Simulation summary

| crystal | symmetry | method | result |
|---|---|---|---|
| Mn6Ga2C | P4/mmm, tetragonal | DFT-r2SCAN | degree of elongation of the equilibrium particle shape 1.02; flatness of the Wulff construction 1; largest {hkl} Wulff area fraction 44 %; mean specific surface energy of the Wulff polyhedron 1.58 J m-2; E_form (5 nm NP) 0.005 eV atom⁻¹; sphericity of the equilibrium crystal shape 0.93 |
| NaSr3NbO6 | R-3c | r2SCAN+rVV10 | magnetization M 0.00 μB per atom |
| Sr3Si2As4 | C2/c, monoclinic | DFT-HSE06 | calculated minimum vertical gap between the valence and conduction bands 1.50 eV; calculated band gap in the presence of spin-orbit coupling 1.47 eV |
| InGa2Te3 | C2/m, monoclinic | mBJ | calculated difference between the lowest direct gap and the fundamental band gap in mBJ 0.02 eV |